Simulation summary

Task: estimate the HSE06@PBE result for the SnZrS4 (110) surface (space group Imma, No. 74) (7.6 Å thick film).
Answer: theoretical band gap 1.90 eV

Q: What does MACE-MPA-0 (machine-learned potential) give for a neutral La-on-Ba antisite defect (La_Ba) in NbLaBa2O6 (space group C2/m, No. 12) (relative to the pure elements, supercell of 30 atoms)?
A: The ΔEf is -0.98 eV.

Q: What does GGA-PBEsol give for the CoFeP (001) surface (space group Pnma, No. 62) (9.7 Å thick film)?
A: The work function Φ is 4.63 eV.

Q: What does HSE06@PBE give for the Al3GaS6 (010) surface (space group Cm, No. 8) (3.6 Å thick film)?
A: The theoretical band gap is 2.71 eV.

Task: estimate the vdW-DF-cx result for a neutral C vacancy (V_C) in In2CO (space group R3m, No. 160) (relative to the pure elements, supercell of 28 atoms) (remark: doubtful: it includes the strain energy of another functional's geometry).
Answer: ΔEf -1.70 eV

Q: What does r²SCAN give for CaF2 (space group Pnma)?
A: The ΔEf is -4.21 eV/atom.
Experimentally, CaF2 (Fm-3m) has a formation enthalpy of -1228 kJ/mol (298 K).

Task: estimate the B3LYP result for an As-on-Te substitution (As_Te) in Ga2S2Te (space group I4_1md, No. 109) (As doping level: 25%) (remark: doubtful).
Answer: theoretical max. energy gap near EF 1.742 eV

Task: estimate the GGA-PBE result for neutral interstitial Si (Si_i) in Sn2Ge3Si3 (space group Pm, No. 6) (relative to the pure elements, supercell of 32 atoms).
Answer: ΔEf 2.20 eV

Q: What does GGA-PBE give for Ga substituting for Si (next to 4 Si and 4 Zr) in ZrSi2 (space group Cmcm) (under +1.2% of biaxial strain in the (001) plane, 1 in 20)?
A: The D(E) averaged from about 0.4 eV below to about 0.4 eV above EF is 0.228 states/eV per atom.

Task: estimate the PBE+D3(BJ) result for the AlInPAs (11-20) surface (space group P3m1, No. 156) (8.2 Å thick film).
Answer: electron affinity 3.79 eV

Q: What does r²SCAN give for a freestanding sheet of GaAl5Se6 (remark: doubtful)?
A: The ionisation energy is 5.98 eV.

Task: estimate the GGA-PBEsol result for HfTiN (space group Pmn21).
Answer: unit-cell edge length a 3.118 Å, b 5.142 Å, unit cell dimension c 5.072 Å, crystallographic density Dx 9.817 g/cm³, nearest-neighbor distance averaged over all atoms 2.123 Å and smallest interatomic separation 2.085 Å

Task: estimate the GGA-PBE result for a Zn-on-Al substitution (Zn_Al) (next to 3 Ag and 9 Al) in Al5Ag2Co (space group P-3m1, No. 164) (1 out of 20).
Answer: unit-cell edge length a 2.887 Å, unit cell dimension c 17.32 Å, ⟨d⟩ from the doped site to its 12 NNs 2.858 Å and per-atom volume change ΔV/V0 -0.300 %

Q: What does GGA-PBE give for InScN2 (space group P3m1, No. 156)?
A: The ΔEf is -0.75 eV/atom.

Q: What does EAM (force field) give for Cu8Ag4NiCo3 (space group P3m1, No. 156)?
A: The C44 is 28.25 GPa, the frequency of the highest optical mode at Γ in the computed cell is 259.4 cm-1, the ΔH_mix relative to CoAgCu2 (P3m1) and NiAgCu2 (P3m1) is 0.153 meV atom⁻¹, the isotropic Poisson ratio (VRH) is 0.382, the longitudinal wave speed cL in a polycrystal is 4.303 km s⁻¹ and the isotropic aggregate VS is 1.880 km s⁻¹.

Q: What does HSE06 give for a neutral Si-on-Ge antisite defect (Si_Ge) (site 1 of 4) in SiGe (space group Pm, No. 6) (32-atom simulation cell)?
A: The theoretical max. energy gap near EF is 0.969 eV and the theoretical occupied-unoccupied gap is 0.969 eV.
When Si0.5Ge0.5 (alloy, amorphous) is measured, the optical gap is 1.45 eV (film, hydrogenated a-Si,Ge:H, about 50 at.% Ge, glow discharge, Tauc plot).